Computed values

At the DFT (r2SCAN) level, NaAlB4 (space group P6/mmm) shows a magnetic moment per atom of 0.0 μB/atom.
At the hybrid DFT (HSE06) level, Na5VWSe8 (space group C2) shows a calculated minimum direct band gap of 1.48 eV.
At the DFT (r2SCAN) level, In2YBa3O4 (space group #113) shows a V/N of 23 A^3/atom.
At the hybrid DFT (HSE06) level, Mg3Sc10N12 (space group R3) shows a calculated minimum direct band gap of 1.92 eV.
According to DFT (r2SCAN), Y7Ir16O48B (space group #157) has a density of 8.35 g/cm3, an energy relative to competing phases of 106 meV/atom and an E_coh of 5.55 eV per atom.
According to hybrid DFT (HSE06), GaTeI (space group #58) has a calculated minimum direct band gap of 2.37 eV.
According to DFT (r2SCAN), Ni4SrB(10-11) (space group #191) (without spin polarization) has a work function of 3.2 eV.
According to an optimally tuned hybrid (PBE-based), LuRbO2 (space group #166) has a SR exact-exchange weight from optimal tuning of 27.2 % and a spatial spread of the Wannier orbital on which the hybrid functional is tuned of 1.30 Å².
According to DFT (r2SCAN), TcTa15LaBa7O48 (space group #143) has a density of 7.02 g/cm3, an energy relative to competing phases of 30 meV/atom and an E_coh of 7.10 eV per atom.
According to hybrid DFT (HSE06), AlBeLiSi3As6 (space group #4) has a calculated band gap of 1.7 eV.
At the DFT (r2SCAN) level, Hf13Mg5N16 (space group #10) shows a formation energy of -1.7 eV per atom.
At the DFT (r2SCAN) level, ZnK2Te2 (space group #72) shows a formation energy of -1.1 eV per atom.
At the the study of adsorption in HSE06 (starting from r²SCAN's structures) level, the (100) surface plane of galaxite (Al2MnO4) (slab: large) shows an E_ads of CO (HSE06) of -0.45 eV.
According to DFT (r2SCAN), pyrochlore Ru2Pb2O7(110) (remark: perhaps lowered by a distortion) has a γ_surf of 0.9 J m-2.
At the DFT (r2SCAN) level, Zr4Zn12H (space group C2/m) shows a V/N of 15 A^3/atom.
According to r²SCAN+rVV10, Hf16CsC12Sb8 (space group #164) has a formation energy of -0.9 eV per atom.
At the r²SCAN+U level, Ba2Pt2O5 (space group P21/m) shows a magnetic moment per atom of 0.0 μB/atom.
According to DFT (r2SCAN), Fe2NiSi3 (space group P212121) has a density of 6.49 g/cm3, an energy relative to competing phases of 1 meV/atom, an E_coh of 5.02 eV per atom and a density of states at the Fermi energy of 0.27 per eV per atom.
At the r²SCAN+rVV10 level, ScBiO4 (space group #109) shows a compression modulus of 166 GPa.
According to DFT (r2SCAN), Cd4SnGe3N8 (space group P1) has a formation energy of 0.0 eV per atom.
According to vdW-DF-cx, the (0001) surface of Ti2CBi2 (space group R-3m) has a work function of 4.2 eV.
According to DFT (r2SCAN), Sn2Hf3C2 (space group #166) has a V/N of 17 A^3/atom.
According to DFT (r2SCAN), V2AlLa2Na2O10 (space group #139) has a density of 5.25 g/cm3, an energy relative to competing phases of 36 meV/atom, an E_coh of 6.05 eV per atom and a density of states at the Fermi energy of 0.06 per eV per atom.
At the derived from HSE06, and from the study of a defect (r²SCAN, against HSE06's band edges) level, a Li atom occupying a Zn lattice site (Li_Zn) in ZnBiLaSrO6 (space group #4) shows an energy distance of the dopant acceptor level from the valence or conduction band edge, whichever is closer of 0.66 eV.
At the hybrid DFT (HSE06) level, Al3AsS3 (space group #36) shows a calculated band gap of 3.3 eV.
At the DFT (r2SCAN) level, Ta2CrO8 (space group #62) shows a V/N of 16 A^3/atom.
At the DFT (r2SCAN) level, Fr2Si4O9 (space group #176) shows a magnetic moment per atom of 0.0 μB/atom.
At the r²SCANh level, Bi2S3 (space group R-3m) shows a magnetic moment per atom of 0.0 μB/atom.
According to r²SCAN+rVV10, MgSrTe2 (space group #62) has a compression modulus of 36 GPa.
According to DFT (r2SCAN), In3SeS4 (space group #8) has a magnetic moment per atom of 0.0 μB/atom.
At the the study of a defect (r²SCAN+rVV10, against HSE06's band edges, with one trapped carrier's self-interaction removed) level, an As atom occupying a Se lattice site (As_Se) in BeZn3Se4 (space group #121) shows a defect formation energy (DFE) with EF at the center of the band gap, under defect-favoring growth conditions of 0.34 eV.
At the hybrid DFT (HSE06) level, CuBa4AsS3 (space group #194) shows a calculated band gap of 1.0 eV.